r2SCAN on HSE06 geometries predicts that a Hf monovacancy (V_Hf) in hafnon (HfSiO4) (charge -1, spin 1/2, about C1 symmetry, nucleus: O with 1 Si at 1.63 Å and 2 Hf at 2.11 to 2.33 Å, 2.74 Å from the atom with the most spin) (remark: this charge is never the stable one) has a ¹⁷O C_Q of 2.68 MHz and a N↑ − N↓ in the atom's Voronoi cell of 0.041 electrons.
r2SCAN on HSE06 geometries gives N on O's site in anatase TiO2 in I41/amd (charge 0, spin 1/2, about C2v symmetry, nucleus: O with 3 Ti at 1.91 to 1.97 Å, 3.83 Å from the atom with the most spin, mean of 2 alike) (remark: this charge is never the stable one) a ¹⁷O C_Q of -0.76 MHz and a N↑ − N↓ in the atom's Voronoi cell of -0.001 electrons.
r2SCAN on HSE06 geometries gives interstitial Ru in monoclinic HfO2 in P21/c (charge +3, spin 1/2, about Ci symmetry, nucleus: O with 3 Hf at 2.06 to 2.08 Å, 3.7 Å from the atom with the most spin, mean of 2 alike) a ¹⁷O C_Q of -0.64 MHz and a N↑ − N↓ in the atom's Voronoi cell of 0.004 electrons.
r2SCAN on HSE06 geometries gives Hf on Si's site next to interstitial O in α-quartz SiO2 in P3221 (charge -1, spin 1/2, about C1 symmetry, nucleus: O with 1 Si at 1.68 Å and 1 Hf at 2.05 Å, part of the defect, 2.05 Å from the atom with the most spin) a ¹⁷O C_Q of -5.03 MHz and a N↑ − N↓ in the atom's Voronoi cell of 0.437 electrons.
PBEsol on HSE06 geometries predicts that a Si–O defect pair (Si_In–O_i) in bixbyite In2O3 (charge 0, spin 1/2, on the In site with 6 O at a mean 2.19 Å, about C1 symmetry, nucleus: O with 1 Si at 1.62 Å and 1 In at 2.47 Å, part of the defect, 2.09 Å from the atom with the most spin) (remark: this charge is never the stable one; the sign means little, as η is near 1) has a ¹⁷O C_Q of 4.54 MHz.
r2SCAN on HSE06 geometries gives an O antisite on the N site (O_N) in sinoite (Si2N2O) (charge 0, spin 1/2, about C1 symmetry, nucleus: O with 2 Si at 1.62 Å, 3.48 Å from the atom with the most spin) (remark: this charge is never the stable one) a ¹⁷O C_Q of -5.22 MHz and a N↑ − N↓ in the atom's Voronoi cell of 0.036 electrons.
r2SCAN on HSE06 geometries gives Al on Ga's site next to interstitial O in β-Ga2O3 in C2/m (charge +1, spin 1/2, on the Ga site with 6 O at a mean 2.00 Å, about C1 symmetry, nucleus: O with 3 Ga at 1.84 to 1.94 Å, 2.61 Å from the atom with the most spin) a ¹⁷O C_Q of 5.33 MHz and a N↑ − N↓ in the atom's Voronoi cell of 0.032 electrons.
r2SCAN on HSE06 geometries predicts that C on Al's site next to a vacancy of Al in α-Al2O3 in R-3c (charge 0, spin 1, about C1 symmetry, nucleus: O with 3 Al at 1.87 to 1.99 Å, with the most spin) (remark: the ground state is unsure) has a ¹⁷O C_Q of -10.7 MHz and a N↑ − N↓ in the atom's Voronoi cell of 0.686 electrons.
r2SCAN on HSE06 geometries predicts that a N–vacancy defect pair (N_O–V_O) in rutile SnO2 (charge +2, spin 1/2, about C2v symmetry, nucleus: O with 3 Sn at 2.06 to 2.08 Å, 2.99 Å from the atom with the most spin, mean of 4 alike) has a ¹⁷O C_Q of 6.05 MHz and a N↑ − N↓ in the atom's Voronoi cell of 0.006 electrons.
r2SCAN on HSE06 geometries predicts that Ti at the Zr position (Ti_Zr) in monoclinic ZrO2 (charge -2, spin 1, about C1 symmetry, nucleus: O with 2 Zr at 1.98 to 2.06 Å and 1 Ti at 2.15 Å, 2.15 Å from the atom with the most spin) has a ¹⁷O C_Q of -0.62 MHz and a N↑ − N↓ in the atom's Voronoi cell of 0.036 electrons.
r2SCAN on HSE06 geometries predicts that an Au–O defect pair (Au_Si–O_i) in Si (charge 0, spin 1/2, about Cs symmetry, nucleus: O with 2 Si at 1.62 to 1.63 Å, part of the defect, 3.79 Å from the atom with the most spin) has a ¹⁷O C_Q of -5.07 MHz and a N↑ − N↓ in the atom's Voronoi cell of 0.004 electrons.
r2SCAN on HSE06 geometries predicts that P at the O position (P_O) in MgO (charge +1, spin 1, about D3d symmetry, nucleus: O with 6 Mg at 2.09 to 2.12 Å, 3.04 Å from the atom with the most spin, mean of 6 alike) has a ¹⁷O C_Q of -0.74 MHz and a N↑ − N↓ in the atom's Voronoi cell of 0.018 electrons.
r2SCAN on HSE06 geometries gives an Al–F defect pair (Al_Ga–F_i) in InGaZnO4 in P2/m, #10 (Ga and Zn ordered in rows, charge 0, spin 1/2, about C1 symmetry, nucleus: O with 1 Ga at 1.87 Å and 2 Zn at 1.99 to 2.01 Å, 2.34 Å from the atom with the most spin) a ¹⁷O C_Q of 3.68 MHz and a N↑ − N↓ in the atom's Voronoi cell of 0.236 electrons.
r2SCAN on HSE06 geometries gives Ni at the Zn position (Ni_Zn) in ZnO (charge +1, spin 3/2, about C3v symmetry, nucleus: O with 4 Zn at 1.96 to 2.00 Å, 3.22 Å from the atom with the most spin) a ¹⁷O C_Q of 0.23 MHz and a N↑ − N↓ in the atom's Voronoi cell of -0.002 electrons.
DD-PBE0 on HSE06 geometries predicts that N on O's site in ZrSiO4 in I41/amd (charge 0, spin 1/2, about Cs symmetry, nucleus: O with 1 Si at 1.62 Å and 2 Zr at 2.13 to 2.27 Å, 2.81 Å from the atom with the most spin, mean of 2 alike) (remark: the sign means little, as η is near 1) has a ¹⁷O C_Q of -2.65 MHz.
r2SCAN on HSE06 geometries predicts that interstitial C next to interstitial O in 4H-SiC in P63mc (4H polytype, charge -1, spin 1/2, about Cs symmetry, nucleus: O with 1 C at 1.42 Å and 3 Si at 1.93 to 1.94 Å, part of the defect, 2.22 Å from the atom with the most spin) has a ¹⁷O C_Q of -8.33 MHz and a N↑ − N↓ in the atom's Voronoi cell of 0.003 electrons.